DFT results

Compound & Symmetry & Case & Method & Remark & Result & experiment \\
\hline
Sn$_2$Zn$_2$C$_3$ & R3m & - & DFT-PBEsol & - & crystallographic density D$_x$ 6.689 g/cm³; average nearest-neighbor distance 2.103 Å; a-axis lattice constant 3.529 Å; lattice constant c 27.90 Å; average nearest-neighbor distance at the 4-coordinate Sn site 2.207 Å & - \\
AgLiCl$_2$ & R-3m & - & DFT-PBEsol & - & crystallographic density D$_x$ 3.632 g/cm³; average nearest-neighbor distance 2.356 Å; a-axis lattice constant 3.663 Å; lattice constant c 21.92 Å; average nearest-neighbor distance at the 4-coordinate Cl site 2.457 Å & - \\
ZrNb2 & Fd-3m & - & DFT (r2SCAN) & - & crystallographic density D$_x$ 7.621 g/cm³; average nearest-neighbor distance 2.933 Å; a-axis lattice constant 7.846 Å; average nearest-neighbor distance at the 6-coordinate Nb site 2.774 Å & - \\
MoCr$_2$ZrN$_4$ & P3m1 & - & DFT (r2SCAN) & not the ground state & crystallographic density D$_x$ 7.072 g/cm³; average nearest-neighbor distance 2.138 Å; a-axis lattice constant 2.958 Å; lattice constant c 10.76 Å; average nearest-neighbor distance at the 6-coordinate Cr site 2.104 Å & - \\
CsLi3O2 & P-3m1 & - & DFT-PBE & - & crystallographic density D$_x$ 2.292 g/cm³; average nearest-neighbor distance 2.067 Å; a-axis lattice constant 5.388 Å; lattice constant c 5.351 Å; average nearest-neighbor distance at the 2-coordinate Li site 1.755 Å & - \\
SnCo$_4$P & P-6m2 & - & DFT-PBE & - & crystallographic density D$_x$ 8.752 g/cm³; average nearest-neighbor distance 2.375 Å; a-axis lattice constant 4.061 Å; lattice constant c 5.119 Å; average nearest-neighbor distance at the 11-coordinate Sn site 2.578 Å & - \\
ZrSi$_3$C$_2$Ge$_2$ & P3m1 & - & rVV10 & - & crystallographic density D$_x$ 4.571 g/cm³; average nearest-neighbor distance 2.136 Å; a-axis lattice constant 3.247 Å; lattice constant c 13.72 Å; d$_{avg}$ (Zr site to first-shell neighbours) 2.280 Å & - \\
rock-salt LiBr & Fm-3m & - & DFT-PBE & - & crystallographic density D$_x$ 3.451 g/cm³; average nearest-neighbor distance 2.754 Å; a-axis lattice constant 5.508 Å; average nearest-neighbor distance at the 6-coordinate Br site 2.754 Å & density = 3.464 g/cm³ (298 K, given as specific gravity), a = 5.5 Å (rock-salt, powder X-ray diffraction) \\
cubic perovskite AlLaO$_3$ & - & biaxial ε$_∥$ = +0.8%, (001) plane & DFT (LDA) & - & crystallographic density D$_x$ 6.696 g/cm³; average nearest-neighbor distance 2.030 Å; minimum first-shell distance around La 2.651 Å; distance from lanthanum to the furthest atom in its first coordination sphere 2.669 Å; out-of-plane strain normal to (001) -0.566 % & unstrained AlLaO3 (perovskite, R-3c): density = 6.532 g/cm³ (from unit-cell volume) \\
ZrHfBa$_2$O$_6$ & Fm-3m & biaxial ε$_∥$ = +0.5%, (001) plane & DFT-PBEsol & - & crystallographic density D$_x$ 7.264 g/cm³; average nearest-neighbor distance 2.256 Å; minimum first-shell distance around Zr 2.091 Å; distance from zirconium to the furthest atom in its first coordination sphere 2.108 Å; out-of-plane strain normal to (001) -0.249 % & - \\
IrCaSrO$_4$ & I4mm & - & DFT-PBE & - & crystallographic density D$_x$ 6.661 g/cm³; average nearest-neighbor distance 2.098 Å; a-axis lattice constant 3.920 Å; lattice constant c 12.46 Å; average nearest-neighbor distance at the 6-coordinate Ir site 2.002 Å & - \\
Mo$_3$NbS$_8$ & Pm & - & PBE+D3(BJ) & - & crystallographic density D$_x$ 4.967 g/cm³; average nearest-neighbor distance 2.419 Å; a-axis lattice constant 5.645 Å; unit-cell parameter b 3.203 Å; lattice constant c 11.90 Å; β angle of the conventional unit cell 98.19 ° & - \\
SnNaS$_2$ & Imma & - & DFT-PBEsol & - & crystallographic density D$_x$ 3.993 g/cm³; average nearest-neighbor distance 2.699 Å; a-axis lattice constant 7.687 Å; unit-cell parameter b 11.13 Å; lattice constant c 8.001 Å & - \\
TiHfPb$_2$O$_6$ & P4/mmm & - & DFT-PBEsol & - & crystallographic density D$_x$ 9.373 g/cm³; average nearest-neighbor distance 2.137 Å; a-axis lattice constant 4.041 Å; lattice constant c 7.992 Å; average nearest-neighbor distance at the 6-coordinate Hf site 2.043 Å & - \\
InSbTe$_3$ & C2/m & - & PBE+D3(BJ) & - & crystallographic density D$_x$ 6.729 g/cm³; average nearest-neighbor distance 2.894 Å; a-axis lattice constant 15.68 Å; unit-cell parameter b 4.311 Å; lattice constant c 9.044 Å; β angle of the conventional unit cell 91.16 ° & - \\
NbScBa$_2$O$_6$ & P4/mmm & - & DFT-PBEsol & - & crystallographic density D$_x$ 6.075 g/cm³; average nearest-neighbor distance 2.167 Å; a-axis lattice constant 4.099 Å; lattice constant c 8.273 Å; average nearest-neighbor distance at the 4-coordinate Ba site 2.802 Å & - \\
AlInCu$_2$O$_4$ & P-3m1 & - & DFT-PBEsol & - & crystallographic density D$_x$ 5.875 g/cm³; average nearest-neighbor distance 1.893 Å; a-axis lattice constant 3.069 Å; lattice constant c 11.54 Å; average nearest-neighbor distance at the 6-coordinate In site 2.133 Å & - \\
AlBSb$_2$ & P3m1 & - & DFT-PBEsol & - & crystallographic density D$_x$ 5.009 g/cm³; average nearest-neighbor distance 2.388 Å; a-axis lattice constant 3.976 Å; lattice constant c 6.811 Å; average nearest-neighbor distance at the 4-coordinate Al site 2.593 Å & - \\
Ge$_2$BiSb$_3$S$_8$ & C222 & - & DFT-PBE & - & crystallographic density D$_x$ 4.857 g/cm³; average nearest-neighbor distance 2.736 Å; a-axis lattice constant 7.819 Å; unit-cell parameter b 10.92 Å; lattice constant c 7.819 Å; d$_{avg}$ (S site to first-shell neighbours) 2.757 Å & - \\
Ni$_4$PtCr$_5$ & P4/mmm & - & DFT-PBEsol & - & crystallographic density D$_x$ 10.15 g/cm³; average nearest-neighbor distance 2.488 Å; a-axis lattice constant 2.488 Å; lattice constant c 18.23 Å; average nearest-neighbor distance at the 12-coordinate Cr site 2.519 Å & - \\
CdSnS$_2$ & R-3m & - & DFT-PBEsol & - & crystallographic density D$_x$ 5.620 g/cm³; average nearest-neighbor distance 2.764 Å; a-axis lattice constant 3.976 Å; lattice constant c 19.12 Å; average nearest-neighbor distance at the 6-coordinate Cd site 2.731 Å & - \\
In$_2$Lu$_3$As$_5$ & C2/m & - & DFT (LDA) & - & crystallographic density D$_x$ 8.485 g/cm³; average nearest-neighbor distance 2.780 Å; a-axis lattice constant 13.14 Å; unit-cell parameter b 3.979 Å; lattice constant c 9.743 Å; β angle of the conventional unit cell 119.8 ° & - \\
Pb2ScNbO6 & P4/mmm & - & DFT (r2SCAN) & - & crystallographic density D$_x$ 7.982 g/cm³; average nearest-neighbor distance 2.145 Å; a-axis lattice constant 4.062 Å; lattice constant c 8.171 Å; average nearest-neighbor distance at the 12-coordinate Pb site 2.887 Å & - \\
Ti$_2$SrBaO$_6$ & P4/mmm & P4/mmm ordering, 33% unlike pairs & DFT-PBE & - & crystallographic density D$_x$ 5.456 g/cm³; average nearest-neighbor distance 2.146 Å & - \\
AgNaHI & P4mm & - & DFT-PBE & - & crystallographic density D$_x$ 4.423 g/cm³; average nearest-neighbor distance 2.496 Å; a-axis lattice constant 4.077 Å; average nearest-neighbor distance at the 4-coordinate Ag site 2.880 Å & - \\
Nb$_2$PbBaO$_6$ & P4/mmm & P4/mmm ordering, 67% unlike pairs & DFT (r2SCAN) & - & crystallographic density D$_x$ 7.664 g/cm³; average nearest-neighbor distance 2.206 Å & - \\
NbZrSrBaO$_6$ & F-43m & - & DFT (r2SCAN) & - & crystallographic density D$_x$ 5.981 g/cm³; average nearest-neighbor distance 2.209 Å; a-axis lattice constant 8.247 Å; average nearest-neighbor distance at the 6-coordinate Nb site 2.023 Å & - \\
VMo$_3$S$_8$ & Pmm2 & - & PBE+D3(BJ) & - & crystallographic density D$_x$ 4.850 g/cm³; average nearest-neighbor distance 2.374 Å; a-axis lattice constant 3.148 Å; unit-cell parameter b 11.86 Å; lattice constant c 5.458 Å; average nearest-neighbor distance at the 6-coordinate Mo site 2.394 Å & - \\
CoMnB$_2$ & Pmn2$_1$ & - & DFT-PBE & - & crystallographic density D$_x$ 6.994 g/cm³; average nearest-neighbor distance 1.968 Å; a-axis lattice constant 3.021 Å; unit-cell parameter b 5.308 Å; lattice constant c 4.011 Å; average nearest-neighbor distance at the 7-coordinate Mn site 2.172 Å & - \\
InAlN2 & R-3m & - & DFT-PBEsol & - & crystallographic density D$_x$ 6.767 g/cm³; average nearest-neighbor distance 2.139 Å; a-axis lattice constant 3.075 Å; lattice constant c 15.27 Å; average nearest-neighbor distance at the 6-coordinate N site 2.188 Å & - \\
NaCl-type SnSb & - & +1% [001] uniaxial strain & DFT (r2SCAN) & - & crystallographic density D$_x$ 6.853 g/cm³; average nearest-neighbor distance 3.065 Å; minimum first-shell distance around Sb 3.065 Å; distance from antimony to the furthest atom in its first coordination sphere 3.100 Å; average lateral strain -0.138 % & unstrained SnSb (B1, Fm-3m): density = 6.94 g/cm³ \\
BeGeAs$_2$ & R3m & - & DFT-PBEsol & - & crystallographic density D$_x$ 4.905 g/cm³; average nearest-neighbor distance 2.293 Å; a-axis lattice constant 3.819 Å; lattice constant c 18.61 Å; average nearest-neighbor distance at the 4-coordinate Ge site 2.447 Å & - \\